| Compound | Symmetry | System | Method | Remark | Surface energy [J/m²] |
|---|---|---|---|---|---|
| La2BeGa2O7 | P-421m | (301) surface | DFT-r2SCAN | perhaps lowered by a distortion | 1.2 |
| Rb6OBr4 | R-3c | (01-12) surface | r²SCAN+rVV10 | - | 0.3 |
| AgInTe3Zn(2 0 1) | C222_1 | - | DFT-r2SCAN | - | 0.3 |
| BrCs16F15(1 1 1) | Fm-3m | - | DFT-r2SCAN | - | 0.1 |
| ordered W0.125Mo0.875(3 1 0) | Im-3m | - | DFT-r2SCAN | - | 3.5 |
| HgO32Te8Zn7(0 0 1) | C2 | - | DFT-r2SCAN | - | 0.8 |
| double perovskite CuO6Sr2Te(1 0 0) | - | - | r²SCAN+U+rVV10 | - | 1.5 |
| ordered W0.8Mo0.2(1 2 1) | I4/m | - | DFT-r2SCAN | - | 3.4 |
| L12 CoPt3(2 2 1) | - | - | DFT-r2SCAN | - | 2.0 |
| CuCdAlTe3 | I-42d | (110) surface | r²SCAN+rVV10 | - | 0.5 |
| stannite-type CdCu2Se4Sn(0 0 1) | - | - | DFT-r2SCAN | - | 0.3 |
| CuNi2O4(1 1 1) | Fd-3m | - | DFT-r2SCAN | - | 1.3 |